Calculated properties

Formula  System  Method  Remark  Result
alpha-quartz SiO₂(0001) bearing 9.7 geminal silanol groups per square nanometer  surface O atom (bonded to Si; accepting 2 H bonds from O; 0.2 Å below the adsorbate-free surface's top heavy atom) beside reacted Al(NMe2)3 (turned into C6H20AlN3 (with H2 from the slab, on O)), coverage 0.70 per nm²  HSE06 ΔSCF on r2SCAN+rVV10 geometries  its lab check passed, but had no case like this; other products may be lower  O 1s BE (vs. E_vac of the adsorbate-free surface, one-point calibration to experiment) 535.91 eV; O 1s relative binding energy (substrate line set to zero) -2.07 eV
bare monoclinic HfO2(001)  surface O atom (bonded to 2 Hf, and to Al of the adsorbate; 0.1 Å above the adsorbate-free surface's top heavy atom; O-Hf 1.98 to 2.39 Å, O-adsorbate Al 1.79 Å) beside reacted AlEt3 (split into C4H10Al (on Hf and O) and C2H5 (on Hf)), coverage 0.95 per nm²  HSE06 ΔSCF on r2SCAN+rVV10 geometries  its lab check passed, but had no case like this; the surface is metastable, as it has a lower form; other products may be lower  O 1s BE (vs. E_vac of the adsorbate-free surface, one-point calibration to experiment) 535.52 eV; O 1s relative binding energy (substrate line set to zero) -0.53 eV
hydroxylated wurtzite ZnO(10-10), with 3.0 terminal OH, 3.0 bridging OH and 3.0 H2O per nm²  surface O atom (bonded to H and Zn, and to Hf of the adsorbate; donating an H bond to O; level with the adsorbate-free surface's top heavy atom) beside reacted Hf(NMe2)4 (turned into C8H25HfN4 (with H from the slab, on O)), coverage 0.75 per nm²  HSE06 ΔSCF on r2SCAN+rVV10 geometries  its lab check passed, but had no case like this; other products may be lower  O 1s BE (vs. E_vac of the adsorbate-free surface, one-point calibration to experiment) 535.99 eV; O 1s relative binding energy (substrate line set to zero) 1.04 eV
clean (001) face of ZrO₂ in the monoclinic phase  surface O atom (bonded to H and 2 Zr; donating an H bond to O; 0.1 Å above the adsorbate-free surface's top heavy atom) beside reacted acetylacetone (enol) (split into C5H7O2 (on Zr) and H (on O)), coverage 0.93 per nm²  r2SCAN ΔSCF on r2SCAN+rVV10 geometries  its lab check passed, but had no case like this; the surface is metastable, as it has a lower form; other products may be lower  O 1s BE (vs. E_vac of the adsorbate-free surface, one-point calibration to experiment) 537.03 eV; O 1s relative binding energy (substrate line set to zero) 1.35 eV; O 1s initial-state shift vs. the substrate line 0.39 eV; final-state contribution to the O 1s core-level shift relative to the substrate peak 0.96 eV
clean β-Ga₂O₃(010) slab  surface O atom (bonded to H and 2 Ga; 0.1 Å below the adsorbate-free surface's top heavy atom) beside reacted H2S (split into SH (on Ga) and H (on O)), coverage 0.73 per nm²  PBEsol ΔSCF on r2SCAN+rVV10 geometries  its lab check passed, but had no case like this; the surface is metastable, as it has a lower form; other products may be lower  O 1s BE (vs. E_vac of the adsorbate-free surface, one-point calibration to experiment) 538.46 eV; O 1s relative binding energy (substrate line set to zero) 2.04 eV
hydroxylated (001) face of anatase-phase TiO₂ bearing 4.7 terminal OH groups per square nanometer  surface O atom (bonded to 2 Ti, and to Mo of the adsorbate; 1.1 Å below the adsorbate-free surface's top heavy atom) beside the adsorbed product of the step O-H* + MoO2Cl2 → O-MoO2Cl* + HCl, coverage 0.78 per nm²  r2SCAN ΔSCF on r2SCAN+rVV10 geometries  its lab check passed, but had no case like this; the real surface's full reconstruction is left out; the product may have lower forms  O 1s BE (vs. E_vac of the adsorbate-free surface, one-point calibration to experiment) 536.09 eV; O 1s relative binding energy (substrate line set to zero) 0.44 eV; O 1s initial-state shift vs. the substrate line 0.25 eV; final-state contribution to the O 1s core-level shift relative to the substrate peak 0.19 eV
pristine α-Al₂O₃(0001)  surface O atom (bonded to W of the adsorbate; 4.6 Å above the adsorbate-free surface's top heavy atom) beside reacted WCl6 (split into Cl5OW (with O from the slab, on Al) and Cl (on Al)), coverage 0.73 per nm²  HSE06 ΔSCF on r2SCAN+rVV10 geometries  its lab check passed, but had no case like this; other products may be lower; less sure, as electrons probably drifted into a level that the hole pulls down  O 1s BE (vs. E_vac of the adsorbate-free surface, one-point calibration to experiment) 537.25 eV; O 1s relative binding energy (substrate line set to zero) 2.02 eV